Computed values

Crystal	Space group	Theory	Computed electronic band gap [eV]
CuBe₂AlTe₄	I-42m, tetragonal	HSE06 hybrid DFT	2.33